Computed values

Within r2SCAN, Zr₈Ge₂C₃N₃ (P3̄m1, trigonal) is found to have a reflectance (450 nm) of 48 %, a reflectance (550 nm) of 58 %, a reflectance (633 nm) of 59 % and a reflectance (650 nm) of 59 %.

Within r2SCAN, CuAu₅Ge (C2/c, monoclinic) is found to have a plasma frequency of 4.70 eV, a rms Fermi velocity of 6.92 ×10⁵ m/s, a resistivity times mean free path of 16.6 ×10⁻¹⁶ Ω m², a lowest plasma frequency of 4.20 eV, a highest plasma frequency of 5.02 eV and a resistivity times mean free path along best axis of 15.4 ×10⁻¹⁶ Ω m².